Calculated properties

| crystal | space group | case | theory | remark | result | measured |
|---|---|---|---|---|---|---|
| rhombohedral K2BaMnRu2O9 | R-3m | - | r²SCAN+U | - | density 5.04 g/cm³; energy above competing phases 2 meV/atom | - |
| tetragonal NaMgBi | P4/nmm | - | GGA-PBE | - | computed least direct gap 0.10 eV | - |
| tetragonal Nb2Rh2GaSb | I-42d | - | r²SCAN | - | computed band gap 0.51 eV | - |
| rhombohedral RaPtF6 | R-3 | - | r²SCAN+rVV10 | - | magnetic moment 0.00 μB/atom | - |
| tetragonal TiVSb | P4/nmm | transition: Néel | r²SCAN linear response | - | Curie-Weiss temperature by linear response -1521 K | - |
| Li5CuO4 | C2/m | - | r²SCANh | - | computed band gap 2.35 eV | - |
| rhombohedral MnTaO3F3 | R3 | - | r²SCAN+U | - | bulk modulus 44 GPa | - |
| AlCrVO7 | P-1 | no spin | r²SCAN | - | density 3.16 g/cm³; cohesive energy 5.50 eV/atom | - |
| Li4Cr3F12 | Pnnn | - | r²SCAN+U | the magnetic order is undecided | magnetic moment 0.53 μB/atom | - |
| tetragonal CsRhAuAs | P4/nmm | - | GGA-PBEsol | - | logarithmic mean energy of the phonons that couple 11.8 meV; product of λ and the phonons' mean square energy 54 meV² | - |
| cubic ordered Ba0.75Sr0.25O | Pm-3m | - | r²SCAN | - | electronic permittivity by r2SCAN 3.80 | - |
| cubic NaIn2AlF6 | Fm-3m | - | an optimally tuned hybrid (PBE-based) | - | tuned share of exact exchange at short range 60.2 %; spread of the Wannier function that it's tuned on 1.99 Å² | - |
| NaY(CO3)2 | P-6c2 | - | r²SCAN | - | volume 12.2 Å³/atom | - |
| hexagonal Rb2KTlTe4 | P-6m2 | - | r²SCAN+rVV10 | - | density 4.47 g/cm³; energy above competing phases 46 meV/atom; cohesive energy 2.66 eV/atom | - |
| spinel CoCr2O4 | Fd-3m | - | r²SCAN | - | largest atomic moment 2.42 μB; magnetisation 0.49 T; lead of parallel spins over the best other order -83 meV per magnetic atom | saturation moment per atom = 0.0257 μB (spinel, 0 K) |
| hexagonal ScNiGe | P63/mmc | - | r²SCAN | - | formation energy -0.78 eV/atom | - |
| tetragonal NaLiMn3S4 | P-42m | - | r²SCAN | - | formation energy -1.22 eV/atom | - |
| tetragonal NiSi3P4 | I-42m | - | r²SCAN | - | bulk modulus 116 GPa | - |
| monoclinic LaGdFeSi2 | C2/m | - | GGA-PBE | - | density 6.49 g/cm³; energy above competing phases 69 meV/atom; cohesive energy 4.99 eV/atom; states at Fermi level 0.67 per eV per atom | - |
| orthorhombic BaSrCo2O5 | Pmmm | - | r²SCAN linear response | - | magnon bandwidth by linear response 162 meV; Curie-Weiss temperature by linear response -954 K; magnon speed by linear response 67.5 km/s | - |
| hexagonal GdPtAs | P63mc | - | r²SCAN | - | largest atomic moment 7.05 μB; magnetisation 1.33 T; size of the spin polarisation at Fermi level 62 %; lead of parallel spins over the best other order 6 meV per magnetic atom | - |
| antiperovskite Sr3SbN | - | - | DD-RSH-CAM with spin-orbit coupling | - | computed excess of the least direct gap over the band gap by DD-RSH-CAM 0.00 eV | - |
| CuSnF7 | Imma | - | r²SCAN | - | density 4.02 g/cm³; cohesive energy 3.65 eV/atom | - |
| hexagonal Zr3Rh3Sn2Si | P-62m | - | GGA-PBE | - | density 8.55 g/cm³; energy above competing phases 145 meV/atom; cohesive energy 5.92 eV/atom; states at Fermi level 1.01 per eV per atom | - |